Within r2SCAN meta-GGA, a (101̄3) slab of iridium platinum antimonide (IrPt₃Sb₄) in #164 is found to have a γ_surf of 0.77 J/m2.
Within r2SCAN meta-GGA, a (1 1 0) slab of Ti₂RuBe intermetallic in #123 is found to have a γ_surf of 2.55 J/m2.
Within r2SCAN meta-GGA, the (111) surface of MoGa2 in Fddd is found to have a γ_surf of 1.54 J/m2.
Within r2SCAN meta-GGA, the (01-12) surface of LiMgPO4 in R3 (remark: perhaps lowered by a distortion) is found to have a γ_surf of 1.03 J/m2.
the half-Heusler ZrCoBi (1 0 0) surface (without spin polarization) was studied in r2SCAN meta-GGA (remark: may be polar), where its γ_surf equals 1.88 J/m2.
Within r2SCAN meta-GGA, the (001) surface of Ti2TaO2N in Pmm2 is found to have a γ_surf of 1.82 J/m2.
A (2 0 1̄) slab of vanadium boride (V₅B₁₂) in #12 was studied in r2SCAN meta-GGA, where its γ_surf equals 2.58 J/m2.
Within r2SCAN meta-GGA, a (2 1 1) slab of magnesium molybdenum oxide (MgMoO₃) in #2 is found to have a γ_surf of 1.28 J/m2.